First-principles data

[r²SCAN] Y4HfN5 (I4, no. 79): relative mass increase Δm/m0 for the first Cu uptake step = 7.0 %